Compound, Symmetry, Method, Result
Hf3FeRh2, No. 123, r2SCAN meta-GGA, μ_0M 0.13 T; DOS spin polarization at E_F 21 %
Mn3O(SeO3)3, No. 12, r2SCAN+U, μ_0M 0.16 T; DOS spin polarization at E_F -31 %
Ca2NiO3Br, No. 129, r2SCAN+U+rVV10, μ_0M 0.11 T; DOS spin polarization at E_F 100 %
Zr8Mn, No. 139, r2SCAN meta-GGA, μ_0M 0.21 T; DOS spin polarization at E_F -4 %
Mn4Co8GaSi3, No. 166, r2SCAN meta-GGA, μ_0M 1.26 T; DOS spin polarization at E_F 84 %
La8CoAu2, C2/m, r2SCAN meta-GGA, μ_0M 0.049 T; DOS spin polarization at E_F 17 %
FeAuTe4, No. 12, r2SCAN+rVV10, μ_0M 0.20 T; DOS spin polarization at E_F 13 %
CuMgCr4Se8, No. 216, r2SCAN meta-GGA, μ_0M 0.44 T; DOS spin polarization at E_F 68 %
Hf3Fe8Zn, No. 160, r2SCAN meta-GGA, μ_0M 1.07 T; DOS spin polarization at E_F -38 %
NiPt8Al2, No. 12, r2SCAN meta-GGA, μ_0M 0.084 T; DOS spin polarization at E_F -4 %
Y2TiInN, No. 123, r2SCAN meta-GGA, μ_0M 0.21 T; DOS spin polarization at E_F 7 %
Ta4FeRu3, No. 139, r2SCAN meta-GGA, μ_0M 0.22 T; DOS spin polarization at E_F 42 %
BiPdF6, No. 225, r2SCAN meta-GGA, μ_0M 0.076 T; DOS spin polarization at E_F 100 %
Na2NiV2O4F6·2H2O, No. 14, r2SCAN+U, μ_0M 0.11 T
NaSr3Gd(PO4)3F, P-3, r2SCAN meta-GGA, μ_0M 0.29 T
CaYNiO4, No. 107, r2SCAN+U, μ_0M 0.14 T; DOS spin polarization at E_F 100 %